Computed values

Q: What does r2SCAN+rVV10//rev-vdW-DF2 give for Ir(acac)(CO)₂_ad → Ir(CH₃C(O)CC(CH₃)O)(CO)₂_ad + H_ad on iridium (111) bearing 15.5 preadsorbed Zn per nm² (1.61 nm² cell, acac: acetylacetonate) (remark: the same calculation in rev-vdW-DF2 missed its lab check on clean surfaces' barriers; it binds differently on the clean surface)?
A: The energy of the transition state less that on the clean surface, both relative to the gas is 4.12 eV.

Task: estimate the RPBE//rev-vdW-DF2 result for the reaction H2* + Cl* → HCl* + H* on Al-terminated Al3Ta(110) precovered with 8.6 Cl per nm² (simulation cell of 1.4 nm² in the surface plane) (remark: the layer has a lower arrangement that the search missed; the surface itself rearranges; may include a further rebuilding of the surface).
Answer: energy of the transition state less that on the clean surface, both relative to the gas 1.62 eV

Q: What does optB88-vdW//rev-vdW-DF2 give for the SiH₃SiH₂–H bond-breaking step Si₂H₆* → SiH₃SiH₂* + H* on Ni-terminated δ-Ni₂Si(100) (b < a < c) with 13.4 Si nm⁻² preadsorbed (simulation cell of 1.05 nm² in the surface plane) (remark: the same calculation in rev-vdW-DF2 missed its lab check on clean surfaces' barriers; the surface itself rearranges; it binds differently on the clean surface)?
A: The energy of the transition state less that on the clean surface, both relative to the gas is 2.77 eV.

Q: What does RPBE//rev-vdW-DF2 give for the reaction Ni(CO)4* → Ni(CO)3* + CO* on Si-terminated NiSi2(111) precovered with 5.2 CH3 per nm² (1.15 nm² cell) (remark: it binds differently on the clean surface)?
A: The energy of the transition state less that on the clean surface, both relative to the gas is 0.70 eV.

Q: What does RPBE//rev-vdW-DF2 give for the reaction Ru(acac)2(CO)2* → Ru(acac)2(CO)* + CO* on Al-terminated RuAl(100) precovered with 22.3 Ru per nm² (1.61 nm² cell, acac: acetylacetonate) (remark: the program warned about an electronic state; the search may have missed a lower arrangement of the layer; the clean surface was searched harder than the layer; it binds differently on the clean surface)?
A: The energy of the transition state less that on the clean surface, both relative to the gas is -0.74 eV.

Q: What does RPBE//rev-vdW-DF2 give for Ta(CH₃)₃Cl₂* → Ta(CH₃)₂Cl₂* + CH₃* on Si-terminated TaSi₂(101̄2) with 6.5 CH₃ nm⁻² preadsorbed (simulation cell of 1.53 nm² in the surface plane) (remark: the surface itself rearranges; the layer rearranges into a higher form than its reference, and a lower one may exist; it binds differently on the clean surface)?
A: The energy of the transition state less that on the clean surface, both relative to the gas is 2.84 eV.

Q: What does r2SCAN+rVV10//rev-vdW-DF2 give for the reaction CH3CH2OH* → CH2CH2OH* + H* on Mo(110) precovered with 2.9 (CH3)3CN per nm² (1.75 nm² cell) (remark: the same calculation in rev-vdW-DF2 missed its lab check on clean surfaces' barriers; the clean surface's cell may differ in width)?
A: The energy of the transition state less that on the clean surface, both relative to the gas is 0.69 eV.

Task: estimate the rev-vdW-DF2 result for N₂O* → NO* + N* on Rh(111) at a MeCp precoverage of 1.9 nm⁻² (simulation cell of 1.57 nm² in the surface plane) (remark: this method missed its lab check on clean surfaces' barriers; the clean surface's cell may differ in width).
Answer: energy of the transition state less that on the clean surface, both relative to the gas -0.10 eV

Q: What does optB88-vdW//rev-vdW-DF2 give for dissociation of adsorbed RhCl₃ into RhCl₂* and Cl* on the Al/Rh-terminated (110) surface of RhAl at a Cl precoverage of 5.9 nm⁻² (simulation cell of 1.01 nm² in the surface plane) (remark: the same calculation in rev-vdW-DF2 missed its lab check on clean surfaces' barriers; the saddle has no imaginary mode on a rigid slab)?
A: The energy of the transition state less that on the clean surface, both relative to the gas is 1.43 eV.

Task: estimate the r2SCAN+rVV10//rev-vdW-DF2 result for AlCl₃* → AlCl₂* + Cl* on Al-precovered Al/Ir-terminated IrAl(110) (3.9 Al/nm²) (simulation cell of 1.02 nm² in the surface plane) (remark: the same calculation in rev-vdW-DF2 missed its lab check on clean surfaces' barriers; the clean surface's value is doubtful).
Answer: energy of the transition state less that on the clean surface, both relative to the gas 0.54 eV

Task: estimate the optB88-vdW//rev-vdW-DF2 result for SiH₃CH₃* → CH₃* + SiH₃* over CoSi(100) terminated by Co and Si, iPr-amd precoverage 1.3 nm⁻² (1.56 nm² cell, iPr-amd: N,N'-diisopropylacetamidinate) (remark: the same calculation in rev-vdW-DF2 missed its lab check on clean surfaces' barriers; the barrier may be too high, as the path starts above the reactants' lowest state; the clean surface was searched harder than the layer; the clean surface's cell may differ in width; the clean surface's value is doubtful).
Answer: energy of the transition state less that on the clean surface, both relative to the gas 0.26 eV

Task: estimate the optB88-vdW//rev-vdW-DF2 result for H transfer from adsorbed Si₃H₈ to the surface, leaving adsorbed SiH₃SiHSiH₃, on Si-terminated C54-TiSi₂(111) already bearing 4.4 CH₃CH(CH₃)O per square nanometer (simulation cell of 1.36 nm² in the surface plane) (remark: the same calculation in rev-vdW-DF2 missed its lab check on clean surfaces' barriers; the layer has a lower arrangement that the search missed; the surface itself rearranges; counts from the reactant's rearranged layer; the top may be too high, as its layer is in a higher form than the reactant's; the search may have missed a lower arrangement of the layer; it binds differently on the clean surface; the clean surface's value is doubtful).
Answer: energy of the transition state less that on the clean surface, both relative to the gas 2.43 eV

Task: estimate the r2SCAN+rVV10//rev-vdW-DF2 result for the reaction Ni(acac)2* → Ni(CH3C(O)CHC(CH2)O)(acac)* + H* on Ni/Si-terminated NiSi(111) precovered with 3.9 CH3 per nm² (1.54 nm² cell, acac: acetylacetonate) (remark: the same calculation in rev-vdW-DF2 missed its lab check on clean surfaces' barriers; it binds differently on the clean surface).
Answer: energy of the transition state less that on the clean surface, both relative to the gas 1.90 eV

Q: What does r2SCAN+rVV10//rev-vdW-DF2 give for the step CH₃CH₂I* → CH₃CHI* + H* on DMBD-precovered Ru(0001) (1.3 DMBD/nm²) (1.59 nm² cell, dmbd: 2,3-dimethylbutadiene) (remark: the same calculation in rev-vdW-DF2 missed its lab check on clean surfaces' barriers; only an estimate, as no saddle converged; the clean surface's cell may differ in width; the clean surface's value is doubtful; further bonds break past the saddle; the top lies below the separated reactants or products)?
A: The energy of the transition state less that on the clean surface, both relative to the gas is 0.68 eV.

Q: What does r2SCAN+rVV10//rev-vdW-DF2 give for the reaction Si3H8* + F* → SiH3SiH2SiH2* + HF* on Si-terminated tetragonal WSi2(112) precovered with 14.5 F per nm² (1.24 nm² cell) (remark: the same calculation in rev-vdW-DF2 missed its lab check on clean surfaces' barriers; the layer has a lower arrangement that the search missed; the surface itself rearranges; the layer rearranges into a lower form than its reference; may include a further rebuilding of the surface)?
A: The energy of the transition state less that on the clean surface, both relative to the gas is 1.37 eV.

Task: estimate the r2SCAN+rVV10//rev-vdW-DF2 result for SiF₄* ⟶ SiF₃* + F* on a 10.1 nm⁻² Si-precovered, Si-terminated PtSi(011) surface (b < a < c) (simulation cell of 1.58 nm² in the surface plane) (remark: the same calculation in rev-vdW-DF2 missed its lab check on clean surfaces' barriers; the clean surface was searched harder than the layer).
Answer: energy of the transition state less that on the clean surface, both relative to the gas 0.01 eV